First-principles data

H2S adsorbed on bare Cu(110), coverage 0.93 per nm², intact / r2SCAN+rVV10 / length of the shortest adsorbate-to-surface S-Cu bond: 2.29 angstrom / largest S-H bond length change upon adsorption: 0.008 angstrom